{"formula": "BaScSi (100)", "sg": "P4/nmm, No. 129", "case": "7.2 Å thick", "xc": "MGGAC", "calculated bandgap [eV]": 0.00}
{"formula": "Na4LiRuO4", "sg": "C2, No. 5", "xc": "r2SCAN", "calculated bandgap [eV]": 1.53}
{"formula": "Fe5PtPd4 (110)", "sg": "P4/mmm, No. 123", "case": "7.6 Å thick", "xc": "r2SCAN", "calculated bandgap [eV]": 0.00}
{"formula": "Be8Se5O3", "sg": "Cm", "xc": "HSE06", "calculated bandgap [eV]": 2.88}
{"formula": "Ti2NbGe6", "sg": "C222", "case": "(001) surface, 13.5 Å film", "xc": "HSEsol", "calculated bandgap [eV]": 0.00}
{"formula": "Zr4PtIn3", "sg": "P4/mmm, No. 123", "xc": "vdW-DF2", "calculated bandgap [eV]": 0.00}
{"formula": "Y4Cu4O4Se3S", "sg": "I4mm, No. 107", "xc": "r2SCAN+rVV10", "calculated bandgap [eV]": 1.73}
{"formula": "Ta3Ru", "sg": "Fm-3m, No. 225", "xc": "HSE06", "calculated bandgap [eV]": 0.00}
{"formula": "CaAg2SnS4 (100)", "sg": "I-42m, No. 121", "case": "6.1 Å thick", "xc": "HSE06", "calculated bandgap [eV]": 2.61}
{"formula": "NbW (110)", "sg": "Amm2, No. 38", "case": "7.8 Å thick", "xc": "PBEsol", "calculated bandgap [eV]": 0.00}
{"formula": "AgCd2AlS4", "sg": "I-42m, No. 121", "xc": "HSE06", "calculated bandgap [eV]": 2.48}
{"formula": "Ti4MoC4 (100)", "sg": "I4/m, No. 87", "case": "6.8 Å thick", "xc": "PBEsol", "calculated bandgap [eV]": 0.00}